Within r2SCAN, Al (space group Fm-3m) (under a constant hydrostatic pressure of 8 GPa, in tension along [100], other stresses relaxed, stress and strain counted from the hydrostatic state) is found to have a spacing of the Al-Al neighbours stretched most by the load at 12.5% strain in tension of 2.893 angstrom and a spacing of the Al-Al neighbours stretched most by the load at 15% strain in tension of 2.925 angstrom.